Computed values

Rb<sub>2</sub>KCrO<sub>4</sub> in P2<sub>1</sub>; r2SCAN+U; density 3.54 g/cm³; energy above competing phases 4 meV/atom
Cs<sub>2</sub>PbCl<sub>4</sub> in I4/mmm; HSE; magnetic moment 0.00 μB per atom
Cs<sub>3</sub>As<sub>2</sub>Cl<sub>9</sub> in P-3m1; HSE; calculated least direct gap 3.20 eV
Se<sub>4</sub>SCl<sub>2</sub> in C2; r2SCAN+rVV10; formation energy -0.14 eV per atom
PbC<sub>2</sub>O<sub>4</sub> in P-1; r2SCAN+rVV10; density 5.47 g/cm³; energy above competing phases 70 meV/atom; cohesive energy 5.59 eV/atom
NiPtF<sub>6</sub> in Fdd2; GGA-PBE; density 4.83 g/cm³; energy above competing phases 31 meV/atom; cohesive energy 3.63 eV/atom; vs measured: NiPtF6 (LiSbF6 type, R-3): density 6.35 g/cm³ (powder)
NaMnInS<sub>3</sub> in P6<sub>3</sub>mc; r²SCAN; density 3.79 g/cm³; energy above competing phases 8 meV/atom; cohesive energy 3.70 eV/atom
NaMnTiCl<sub>7</sub> in R3; GGA-PBE; volume 37.0 Å³ per atom
Mg<sub>3</sub>Nb<sub>6</sub>O<sub>11</sub> in P-3m1; GGA-PBE; density 5.55 g/cm³; energy above competing phases -31 meV/atom; cohesive energy 6.47 eV/atom
Cr<sub>5</sub>Pt<sub>4</sub>Ge in P4/m; GGA-PBE; formation energy -0.30 eV per atom
Li<sub>7</sub>Fe<sub>4</sub>O<sub>12</sub> in P1; r2SCAN+U; density 3.81 g/cm³; energy above competing phases 52 meV/atom
Ba<sub>2</sub>NiRhO<sub>6</sub> in Fm-3m; r2SCAN+U; density 6.84 g/cm³; energy above competing phases 17 meV/atom
TlSbF<sub>6</sub> in R-3; GGA-PBE; calculated band gap 4.55 eV
MnRhPdSn in F-43m; r²SCAN; magnetic moment 1.15 μB per atom
HfAg in P4/nmm; r²SCAN; density 12.31 g/cm³; energy above competing phases -31 meV/atom; cohesive energy 4.73 eV/atom; states at Fermi level 0.53 per eV per atom
NiCr(BO<sub>3</sub>)<sub>2</sub> in R-3; r2SCAN+U; density 4.38 g/cm³; energy above competing phases 34 meV/atom
HoAu<sub>2</sub>Si<sub>2</sub> in I4/mmm; GGA-PBEsol; volume 17.9 Å³ per atom
Lu3GaC in Pm-3m; r²SCAN; bulk modulus 95 GPa
TaNiPt in I4mm; r²SCAN; bulk modulus 252 GPa
Bi2Pd5O8 in P-4m2; r2SCAN+rVV10; density 9.20 g/cm³; cohesive energy 4.14 eV/atom
Na<sub>2</sub>Ni<sub>2</sub>O<sub>4</sub>I in P-1; r²SCAN (remark: the magnetic order is undecided); largest atomic moment 0.81 μB; magnetisation 0.00 T; size of the spin polarisation at Fermi level 0.0 %; lead of parallel spins over the best other order -1 meV per magnetic atom
CsInSe2 in I-4m2; HSE; calculated least direct gap 2.09 eV
LiMnFeO3 in C2221; HSE; calculated band gap 2.92 eV
Ti<sub>4</sub>TaMn<sub>2</sub>Si in I4/mcm; r²SCAN; volume 15.8 Å³ per atom